Computed values

Q: What does DFT (PBE) give for Zn3S2Te in I-4m2?
A: The cell volume per atom is 23.0 Å^3/atom.

Task: estimate the PBE+D3(BJ) result for NbSnS2Se2 in P-6m2.
Answer: cell volume per atom 21.4 Å^3/atom

Task: estimate the PBE+D3(BJ) result for In4Al2P5Sb in Pm.
Answer: cell volume per atom 25.1 Å^3/atom

Task: estimate the SevenNet-l3i5+D3(BJ) (machine-learned potential) result for Cd5HgZn2Se8 in P3m1 (-1% uniaxial strain along [0001]).
Answer: cell volume per atom 27.3 Å^3/atom